Calculated properties

compound  symmetry  case  method  remark  result
Na₂NiO₂  #164  -  CHGNet 0.3.0 (machine-learned potential)  doubtful: it relaxed to a cell whose proportions differ from the given one's by over 8%; without LO-TO splitting  highest Γ-point phonon frequency 576 cm⁻¹
Ti₃Pt₂PdZn₂Al  #38  -  LDA  doubtful: it includes the strain energy of another functional's geometry  formation enthalpy -0.74 eV atom⁻¹
VPd₂  #63  lattice fixed to that of VCu₂  r²SCAN  -  DOS near EF (about ±0.2 eV) 0.868 states/eV per atom
PtLiAgSb  #216  lattice fixed to that of PtPdAgSb  PBEsol  without LO-TO splitting  highest Γ-point phonon frequency 300 cm⁻¹